Computed values

1. RbNa2H2F (I4/mmm): HSE lowest zone-centre optic mode frequency (negative when imaginary) -154.3 cm^-1
2. NbRuNiCu (Pmmm): r²SCAN lowest zone-centre optic mode frequency (negative when imaginary) 158.0 cm^-1, dimensionless electron–phonon coupling λel-ph 0.108, electronic mean free path at room temperature 24.09 nm
3. ZnAl2SnBi4 (I-42m): LDA lowest zone-centre optic mode frequency (negative when imaginary) 33.18 cm^-1
4. Sc2CuIn (P4/mmm), at 1 GPa: HSE03 lowest zone-centre optic mode frequency (negative when imaginary) 110.1 cm^-1